Calculated properties

## C14H9ClN2 (P21, no. 4)
r2SCAN+rVV10 results
elastic constant C44: 6.3 GPa
elastic constant C55: 7.0 GPa
elastic constant C66: 15.2 GPa
elastic constant C15: 0.5 GPa
elastic constant C25: 4.4 GPa
elastic constant C35: -5.4 GPa